DFT results

ωB97X-D3(BJ) predicts that the activated complex of the gas-phase reaction in which SiH4 silylates RhCl(CO)2 to yield Rh(SiH3)(CO)2 and HCl (singlet pathway) has a distance between the Rh and Cl atoms of the bond being broken of 2.44 Å, a bond order (Mayer) of the Rh–Cl bond undergoing cleavage of 0.47, a distance between the H and Si atoms of the bond being broken of 2.05 Å, a bond order (Mayer) of the H–Si bond undergoing cleavage of 0.18, a r_Rh–Si (forming bond) of 2.44 Å and a Mayer bond order between the bond-forming Rh and Si atoms of 0.68.

ωB97X-D3(BJ) predicts that RhCl(CO)2 + HN(CH3)2 → Rh(N(CH3)2)(CO)2 + HCl (protonolysis, gas phase) has a R_Rh–Cl (reacting bond in reactant 1) of 2.24 Å, a Rh–Cl Mayer bond order in the first reactant (reacting bond) of 0.84, a Rh Hirshfeld charge (first reactant) of 0.27 e, a H–N interatomic distance for the bond undergoing reaction in the second reactant of 1.01 Å and a H–N Mayer bond order in the second reactant (reacting bond) of 0.98.

PBE0-D3(BJ) predicts that gaseous RhCl(cod) (cod: 1,5-cyclooctadiene) has a Rh-Cl bond length (central atom to ligand) of 2.269 Å, a shortest Rh-C bond in the coordination sphere of the central atom of 2.048 Å, a longest Rh-C bond length, centre to ligand of 2.118 Å, an IAO atomic charge at the Rh centre of 0.58 e and a net Bader charge on the Rh center of 0.53 e.

ωB97X-D3(BJ) predicts that the ligand redistribution RhCl3(g) + Zn(C2H5)2(g) → Rh(C2H5)Cl2(g) + Zn(C2H5)Cl(g) (remark: a ground state's spin is unsure) has a R_Rh–Cl (reacting bond in reactant 1) of 2.16 Å, a Rh–Cl Mayer bond order in the first reactant (reacting bond) of 1.09 and a Rh Hirshfeld charge (first reactant) of 0.47 e.

ωB97X-D3(BJ) predicts that the transition state for the abstraction channel leading to RhCl2 + SiCl4 in the gas-phase reaction of RhCl3 with SiCl3 (reaction path with 2S+1 = 2) has a distance between the Rh and Cl atoms of the bond being broken of 2.19 Å, a bond order (Mayer) of the Rh–Cl bond undergoing cleavage of 1.03, a r_Si–Cl (forming bond) of 3.20 Å and a Mayer bond order between the bond-forming Si and Cl atoms of 0.06.

PBE0-D3(BJ) predicts that gaseous RhCl2 has a Rh-Cl bond length (central atom to ligand) of 2.196 Å, an IAO atomic charge at the Rh centre of 0.83 e and a net Bader charge on the Rh center of 0.91 e.

ωB97X-D3(BJ) gives the gas-phase protolysis Rh(C2H4)2(acac) + HCl → Rh(C2H4)2Cl + Hacac (Hacac: acetylacetone (enol), acac: acetylacetonate) a length of the newly formed Rh–Cl bond in the first product of 2.27 Å, a Mayer's bond order for the new rhodium-chlorine bond in the first-listed product of 0.83, a partial atomic charge (Hirshfeld) on Rh in product 1 of 0.38 e, a d(H–O) of the new bond in the second product of 1.01 Å and a H–O Mayer bond order in the second product (new bond) of 0.86.

ωB97X-D3(BJ) predicts that the reactant complex of the gas-phase abstraction RhCl3 + H → RhCl2 + HCl (doublet) has a rhodium–chlorine distance for the bond that the reaction cleaves of 2.15 Å, a Mayer bond index of the Rh-Cl bond that the reaction cleaves of 1.09, a H–Cl distance (bond formed in the reaction) of 2.61 Å and a Mayer bond order (MBO) of the H–Cl bond created during the reaction of 0.03.

ωB97X-D3(BJ) gives an intermediate species in the vapor-phase ligand exchange of RhCl(PF3)2 with AlI3 producing RhI(PF3)2 and AlClI2 (total spin 0, having both the existing and the new bonds) a rhodium–chlorine distance for the bond that the reaction cleaves of 2.47 Å, a Mayer bond index of the Rh-Cl bond that the reaction cleaves of 0.50, an aluminum–iodine distance for the bond that the reaction cleaves of 2.57 Å, a Mayer bond index of the Al-I bond that the reaction cleaves of 0.70, a Rh–I distance (bond formed in the reaction) of 2.69 Å and a Mayer bond order (MBO) of the Rh–I bond created during the reaction of 0.63.

ωB97X-D3(BJ) gives the activated complex of the insertion RhCl(CO)2(g) + SiF2(g) → Rh(SiClF2)(CO)2(g) (step 2 of the 2-step path with 2S+1 = 1) a rhodium–chlorine distance for the bond that the reaction cleaves of 2.87 Å, a Mayer bond index of the Rh-Cl bond that the reaction cleaves of 0.21, a Rh–Si distance (bond formed in the reaction) of 2.18 Å, a Mayer bond order (MBO) of the Rh–Si bond created during the reaction of 1.14, a Si–Cl distance (bond formed in the reaction) of 2.08 Å and a Mayer bond order (MBO) of the Si–Cl bond created during the reaction of 1.02.

ωB97X-D3(BJ) gives the gas-phase silylation RhCl(PF3)2 + Si2H6 → Rh(SiH3)(PF3)2 + SiH3Cl a R_Rh–Cl (reacting bond in reactant 1) of 2.26 Å, a Rh–Cl Mayer bond order in the first reactant (reacting bond) of 0.86, a Rh Hirshfeld charge (first reactant) of 0.13 e, a Si–Si distance of the second reactant's reacting bond of 2.33 Å, a Si–Si Mayer BO (reacting bond of reactant 2) of 0.95 and a partial atomic charge (Hirshfeld) on the reacting silicon of the second reactant of 0.2 e.

ωB97X-D3(BJ) gives the complex of RhCl2 with SiH3Cl produced in the gas-phase abstraction reaction between RhCl3 and SiH3 (2S+1 = 2) a rhodium–chlorine distance for the bond that the reaction cleaves of 2.48 Å, a Mayer bond index of the Rh-Cl bond that the reaction cleaves of 0.38, a Si–Cl distance (bond formed in the reaction) of 2.09 Å and a Mayer bond order (MBO) of the Si–Cl bond created during the reaction of 0.98.

PBE0-D3(BJ) predicts that gaseous RhCl(PF3)2 has a Rh-Cl bond length (central atom to ligand) of 2.232 Å, a shortest Rh-P bond in the coordination sphere of the central atom of 2.078 Å, a longest Rh-P bond length, centre to ligand of 2.137 Å, an IAO atomic charge at the Rh centre of 0.02 e and a net Bader charge on the Rh center of 0.12 e.

ωB97X-D3(BJ) predicts that RhCl(PF3)2 + CH3OH → Rh(CH3O)(PF3)2 + HCl (gas-phase protonolysis) has a R_Rh–Cl (reacting bond in reactant 1) of 2.26 Å, a Rh–Cl Mayer bond order in the first reactant (reacting bond) of 0.86, a Rh Hirshfeld charge (first reactant) of 0.13 e, a H–O interatomic distance for the bond undergoing reaction in the second reactant of 0.96 Å and a H–O Mayer bond order in the second reactant (reacting bond) of 0.98.

ωB97X-D3(BJ) gives the transition state for gas-phase ligand exchange between RhCl(PF3)2 and Zn(C2H5)2 to give Rh(C2H5)(PF3)2 and Zn(C2H5)Cl (singlet pathway) a distance between the Rh and Cl atoms of the bond being broken of 2.35 Å, a bond order (Mayer) of the Rh–Cl bond undergoing cleavage of 0.66, a distance between the Zn and C atoms of the bond being broken of 1.98 Å, a bond order (Mayer) of the Zn–C bond undergoing cleavage of 0.94, a r_Rh–C (forming bond) of 3.39 Å and a Mayer bond order between the bond-forming Rh and C atoms of 0.00.

ωB97X-D3(BJ) predicts that the product complex of the gas-phase ligand exchange RhCl(PF3)2 + AlI3 → RhI(PF3)2 + AlClI2 (singlet) has a rhodium–chlorine distance for the bond that the reaction cleaves of 3.49 Å, a Mayer bond index of the Rh-Cl bond that the reaction cleaves of 0.06, an aluminum–iodine distance for the bond that the reaction cleaves of 2.57 Å, a Mayer bond index of the Al-I bond that the reaction cleaves of 0.72, a Rh–I distance (bond formed in the reaction) of 2.67 Å and a Mayer bond order (MBO) of the Rh–I bond created during the reaction of 0.62.

ωB97X-D3(BJ) gives the product complex of the gas-phase ligand exchange RhCl(PF3)2 + Si2H6 → RhH(PF3)2 + SiH3SiH2Cl (singlet) a rhodium–chlorine distance for the bond that the reaction cleaves of 3.83 Å, a Mayer bond index of the Rh-Cl bond that the reaction cleaves of 0.02, a silicon–hydrogen distance for the bond that the reaction cleaves of 2.72 Å, a Mayer bond index of the Si-H bond that the reaction cleaves of 0.03, a Rh–H distance (bond formed in the reaction) of 1.59 Å and a Mayer bond order (MBO) of the Rh–H bond created during the reaction of 0.79.

ωB97X-D3(BJ) predicts that an intermediate of the gas-phase protolysis RhCl(CO)2 + N2H4 → Rh(NH2NH)(CO)2 + HCl (singlet, whose only reacting bonds are the old H-N and the new Rh-N) has a rhodium–chlorine distance for the bond that the reaction cleaves of 3.97 Å, a Mayer bond index of the Rh-Cl bond that the reaction cleaves of 0.04, a hydrogen–nitrogen distance for the bond that the reaction cleaves of 1.06 Å, a Mayer bond index of the H-N bond that the reaction cleaves of 0.81, a Rh–N distance (bond formed in the reaction) of 2.05 Å and a Mayer bond order (MBO) of the Rh–N bond created during the reaction of 0.98.

ωB97X-D3(BJ) predicts that the transition state for gas-phase ligand exchange between RhCl(PF3)2 and SiH2Cl2 to give RhH(PF3)2 and SiHCl3 (step 1 of the 2-step path with 2S+1 = 1) has a rhodium–chlorine distance for the bond that the reaction cleaves of 2.32 Å, a Mayer bond index of the Rh-Cl bond that the reaction cleaves of 0.69, a silicon–hydrogen distance for the bond that the reaction cleaves of 1.54 Å, a Mayer bond index of the Si-H bond that the reaction cleaves of 0.63, a Rh–H distance (bond formed in the reaction) of 1.73 Å and a Mayer bond order (MBO) of the Rh–H bond created during the reaction of 0.31.

ωB97X-D3(BJ) predicts that the gas-phase ligand exchange Rh(acac)(cod) + SiH2Cl2 → Rh(cod)Cl + SiH2ClOC(CH3)(CHC(CH3)(O)) (acac: acetylacetonate, cod: 1,5-cyclooctadiene) has a length of the newly formed Rh–Cl bond in the first product of 2.27 Å, a Mayer's bond order for the new rhodium-chlorine bond in the first-listed product of 0.83, a partial atomic charge (Hirshfeld) on Rh in product 1 of 0.36 e, a d(Si–O) of the new bond in the second product of 1.72 Å, a Si–O Mayer bond order in the second product (new bond) of 1.38 and a Hirshfeld charge of the silicon atom in the second product of 0.35 e.

ωB97X-D3(BJ) gives the reactant complex of the gas-phase silylation RhCl(CO)2 + SiH4 → Rh(SiH3)(CO)2 + HCl (singlet) a rhodium–chlorine distance for the bond that the reaction cleaves of 2.30 Å, a Mayer bond index of the Rh-Cl bond that the reaction cleaves of 0.78, a hydrogen–silicon distance for the bond that the reaction cleaves of 1.78 Å, a Mayer bond index of the H-Si bond that the reaction cleaves of 0.38, a Rh–Si distance (bond formed in the reaction) of 2.38 Å and a Mayer bond order (MBO) of the Rh–Si bond created during the reaction of 0.71.

ωB97X-D3(BJ) gives the pre-reaction complex of the gas-phase protolysis RhCl(PF3)2 + N2H4 → Rh(NH2NH)(PF3)2 + HCl (singlet state) a rhodium–chlorine distance for the bond that the reaction cleaves of 2.34 Å, a Mayer bond index of the Rh-Cl bond that the reaction cleaves of 0.71, a hydrogen–nitrogen distance for the bond that the reaction cleaves of 1.02 Å, a Mayer bond index of the H-N bond that the reaction cleaves of 0.97, a Rh–N distance (bond formed in the reaction) of 2.15 Å and a Mayer bond order (MBO) of the Rh–N bond created during the reaction of 0.48.

ωB97X-D3(BJ) gives the reactant complex of the gas-phase ligand exchange RhCl(CO)2 + Zn(C2H5)2 → Rh(C2H5)(CO)2 + Zn(C2H5)Cl (singlet) a rhodium–chlorine distance for the bond that the reaction cleaves of 2.32 Å, a Mayer bond index of the Rh-Cl bond that the reaction cleaves of 0.66, a zinc–carbon distance for the bond that the reaction cleaves of 1.98 Å, a Mayer bond index of the Zn-C bond that the reaction cleaves of 0.90, a Rh–C distance (bond formed in the reaction) of 3.58 Å and a Mayer bond order (MBO) of the Rh–C bond created during the reaction of 0.00.

ωB97X-D3(BJ) predicts that the gas-phase adduct of RhCl(PF3)2 with SiH3N(CH3)2 preceding ligand exchange to Rh(N(CH3)2)(PF3)2 and SiH3Cl (singlet state) has a rhodium–chlorine distance for the bond that the reaction cleaves of 2.34 Å, a Mayer bond index of the Rh-Cl bond that the reaction cleaves of 0.67, a silicon–nitrogen distance for the bond that the reaction cleaves of 1.81 Å, a Mayer bond index of the Si-N bond that the reaction cleaves of 0.83, a Rh–N distance (bond formed in the reaction) of 2.19 Å and a Mayer bond order (MBO) of the Rh–N bond created during the reaction of 0.33.

ωB97X-D3(BJ) gives gaseous RhCl(CO)2⁺ (doublet, cation of: dicarbonylchlororhodium) a d(Rh–Cl) of 2.200 Å, a center-to-ligand d_min(Rh–C) of 1.884 Å, a largest Rh–C separation between centre and ligand of 2.026 Å, a θ(C–Rh–C) of 95 deg, a smallest C–Rh–Cl valence angle of 90 deg and a largest C–Rh–Cl bond angle of 175 deg.

ωB97X-D3(BJ) gives an intermediate species in the vapor-phase ligand exchange of RhCl(CO)2 with Al(C2H5)3 producing Rh(C2H5)(CO)2 and Al(C2H5)2Cl (total spin 0, having both the existing and the new bonds) a rhodium–chlorine distance for the bond that the reaction cleaves of 2.39 Å, a Mayer bond index of the Rh-Cl bond that the reaction cleaves of 0.52, an aluminum–carbon distance for the bond that the reaction cleaves of 2.19 Å, a Mayer bond index of the Al-C bond that the reaction cleaves of 0.43, a Rh–C distance (bond formed in the reaction) of 2.20 Å and a Mayer bond order (MBO) of the Rh–C bond created during the reaction of 0.55.